Simulation summary

1. ScNa₃Br₆ (#163), ion: Na, by: vacancy, directions: 1: a learned potential (on structures that it relaxed and DFT didn't) migration barrier for Na by vacancies along the easiest path, by a learned potential 0.39 eV
2. O3-ScNaO₂, ion: Na, by: vacancy, directions: 1: a learned potential (on structures that it relaxed and DFT didn't) migration barrier for Na by vacancies along the easiest path, by a learned potential 0.88 eV